Calculated properties

r2SCAN meta-GGA predicts that Mg2Ag2Zn15 in R-3m has an interband part of Im ε(ω) at a photon energy of 3 eV of 11 and an interband part of Im ε(ω) at a photon energy of 5 eV of 2.4.

r2SCAN meta-GGA predicts that hexagonal ZrNiAs in P6₃/mmc has a lightness (L*) of 72, a redness (a*) of 2, a CIELAB b* of 0.00 and a CIELAB chroma C* of 2.